DFT results

Compound; Case; Method; Remark; Oxygen-17 quadrupolar coupling C_Q [MHz]
InGaZnO₄ with an amorphous structure; "O atom (bonded to 3 In and 1 Ga; 2.63 Å from the defect) at an O vacancy holding one H (charge -1; as H on metal; the missing O was bonded to 1 In, 1 Ga and 1 Zn; nearest metals In at 1.8 Å, Zn at 1.9 Å, Ga at 2.1 Å, In at 2.7 Å and In at 3.5 Å)"; LAK on r²SCAN geometries; "such values missed their lab check; a learned potential made the glass; it may ionize in a larger cell; metals trap two of the electrons, and in HSE06 such forms are almost never as stable as charge +1"; 2.90